Computed values

PBEsol on r2SCAN geometries predicts that Ta dissolved in TiB2 (titanium diboride) in P6/mmm (Δμ_i ≤ 0 and vacancy E_f ≥ 0 as the only bounds on the rich limits, no limits from other compounds) (remark: not checked against measurements; may not be converged with the cell's size; this route is in doubt) has an equilibrium activation energy for diffusion by the interstitial mechanism, relative to its most stable site (Ti-rich limit) of 14.32 eV and an equilibrium activation energy for diffusion by the interstitial mechanism, relative to its most stable site (B-rich limit) of 17.71 eV.
HSE06 on r2SCAN geometries predicts that a Zn atom (bonded to 4 O; 2.81 Å from the defect) at an O vacancy with one H 4.2 Å away (charge +1; as H on metal; the missing O was bonded to 3 In and 1 Zn; the metals nearest to the vacant site are In at 2.0 Å, In at 2.3 Å, In at 2.5 Å, Zn at 2.6 Å and Zn at 2.6 Å) in amorphous In-Zn oxide (In:Zn = 1:1) (remark: such values missed their lab check; a learned potential made the glass) has a C_Q(⁶⁷Zn) of -21.4 MHz.
rev-vdW-DF2 gives atomic I adsorbed on Ni/Si-terminated NiSi(111) precovered with 1.9 dmap per nm² (1.54 nm² cell, dmap: 1-dimethylamino-2-propoxide) (remark: this method missed its lab check on clean surfaces; the layer has a lower arrangement that the search missed; the clean surface's cell may differ in width) a weakening of adsorption relative to the clean surface (positive if weaker) of -0.15 eV.
HSE06 ΔSCF on r2SCAN+rVV10 geometries predicts that a surface Hf atom (bonded to 5 O and F, and to Cl of the adsorbate; 3.4 Å below the adsorbate-free surface's top heavy atom) beside reacted Si2Cl6 (split into Cl5FSi2 (with F from the slab, on Hf) and Cl (on Hf)) on amorphous HfO2 bearing 6.7 fluorine atoms per square nanometer (surface concentration Γ = 0.84 nm⁻²) (remark: its lab check passed, but had no case like this; one small patch, and a learned potential made the glass; the surface is metastable, as it has a lower form; its calibration, in a metal, may not carry over; other products may be lower; less sure for a transition metal in a compound) has a Hf 4f7/2 core-level binding energy (CLBE, from the surface's pre-adsorption vacuum level, aligned to one measured peak) of 22.60 eV.
r2SCAN ΔSCF on r2SCAN+rVV10 geometries gives a surface Si atom (bonded to 3 O, and to O of the adsorbate; 1.6 Å below the adsorbate-free surface's top heavy atom) beside reacted CO (turned into CH2NO (with NH2 from the slab, on Si)) on α-cristobalite-type SiO2(101) with a surface NH2 concentration of 4.9 × 10¹⁸ m⁻² (surface concentration Γ = 0.61 nm⁻²) (remark: its lab check passed, but had no case like this; one of several forms of this termination; the surface is metastable, as it has a lower form; other products may be lower) a Si 2p3/2 core-level binding energy (CLBE, from the surface's pre-adsorption vacuum level, aligned to one measured peak) of 107.31 eV, a Si 2p3/2 CLS relative to the substrate component of 0.29 eV, a Si 2p3/2 CLS in the initial-state approximation, relative to the substrate peak of 0.29 eV and a final-state (screening) contribution to the Si 2p3/2 binding energy shift from the substrate line of 0.00 eV.
HSE06 on r2SCAN geometries gives an In atom (bonded to 6 O; 3.45 Å from the defect) at an O vacancy with one H 2.5 Å away (charge -1; as H on metal; the missing O was bonded to 2 In and 2 Zn; the metals nearest to the vacant site are In at 1.7 Å, Zn at 1.8 Å, In at 2.1 Å, Zn at 2.3 Å and Ga at 3.4 Å) in low-density amorphous InGaZnO4 (5.24 g/cm³) (remark: such values missed their lab check, which had only other elements; a learned potential made the glass; it may ionize in a larger cell; metals trap two of the electrons, and in HSE06 such forms are almost never as stable as charge +1; the sign means little, as η is near 1) an indium-115 quadrupolar coupling C_Q of 106 MHz.
rev-vdW-DF2//r2SCAN+rVV10 predicts that the reaction CaI* + F* + HI(g) → CaI2* + HF(g) at a top Ca atom (originally bonded to 7 F) on (111)-oriented CaF2 surface (1.52 nm² surface cell) (remark: not checked against measurements; a state may be metastable) has a reaction energy ΔE for taking up the ligand of 0.14 eV.
HSE06 predicts that the Si_Al–Vac_As pair in AlAs (aluminum arsenide) (ground-state configuration in each charge state) (remark: the pair may not be bound; not checked against measurements) has a change in defect formation energy at -1.5% volumetric strain under hydrostatic deformation, charge state +2, Fermi level at the VBM of -6 meV, a change in defect formation energy at +1.5% volumetric strain under hydrostatic deformation, charge state +2, Fermi level at the VBM of -8 meV, a formation energy relative to the unstrained crystal at +2% biaxial strain in the (001) plane, most stable orientation, defect charge +2, Fermi energy at the valence band edge of 208 meV, a change in defect formation energy at -1% strain under uniaxial stress along [110] for charge state +2, most favorable orientation, Fermi level at the VBM of 117 meV and a change in defect formation energy at +1% strain under uniaxial stress along [110] for charge state +2, most favorable orientation, Fermi level at the VBM of 53 meV.